First-principles data

HSE06 gives the OsRb₂O₄ (101) surface (I4̄2m) (film 10.2 angstroms in thickness) a surface energy of 0.11 J/m2.
r²SCAN gives a neutral barium vacancy defect in CuBa₂O₂F₂ (I4/mmm) (35-atom simulation cell, with respect to the elemental phases) a defect formation energy of 6.61 eV.
GGA-PBEsol gives a lead substitutional on tin (next to 2 Si and 2 Sn) in Sn₄Ge₃Si₅ (Pm) (sublattice concentration 1/8) a substitution energy of 0.65 eV.
PBEsol+DMFT predicts that a chromium substitutional on indium in orthorhombic InS (sublattice concentration 1/16) has a largest lasting moment of a d shell in the paramagnet of 3.153 μB and a largest instantaneous moment of a d shell of 3.367 μB.
HSE06 predicts that a neutral zinc vacancy defect in ordered Zr₀.₅Ti₀.₅Zn₂ (F4̄3m) (24-atom host supercell) has a density of states within about 0.4 eV of the Fermi level of 0.359 states/eV per atom, a spin polarisation near the Fermi level of 1.33 % and a largest spin moment on one atom of 1.623 μB.
WC gives a bromine substitutional on selenium (site 1 of 2) in BaLi₂SiSSe₃ (Cm) (sublattice concentration 1/12) a net spin moment of the cell of 1 μB and a largest spin moment on one atom of 0.432 μB.
DD-r2SCANH predicts that As substituting for Pb (site 1 of 2) in Pb3O4 (Pbam) (1 in 12) (remark: doubtful: a missing or small moment may come from starting with too little spin, or none) has a calculated widest gap near the Fermi level of 0.717 eV, a calculated gap between filled and empty levels of 0.000 eV, a net spin moment of the cell of 0.000 μB and a largest spin moment on one atom of 0.000 μB. When undoped Pb3O4 (red lead, P42/mbc) is measured, the band gap is 2.25 eV.
MACE-MPA-0+D3(BJ) (machine-learned potential) gives a neutral cadmium-on-tellurium antisite defect (site 2 of 7) in HgCd₆Te₇ (R3m) (42-atom simulation cell, with respect to the elemental phases) a defect formation energy of 2.40 eV.
BLYP predicts that Sc2AlSi2 (P4/mbm) has a calculated band gap of 0.00 eV.
r²SCAN gives Rh6NiPt (Cmmm) a bulk modulus of 266 GPa.
MS1 gives the SnCoRh₂ (100) surface (I4/mmm) (film 6.0 angstroms in thickness) a net moment of 0.62 μB/atom.
HSE12 predicts that a phosphorus substitutional on selenium (3-fold site) in Rh₆LaSe₈ (R3̄) (sublattice concentration 1/16) has a density of states within about 0.4 eV of the Fermi level of 0.306 states/eV per atom.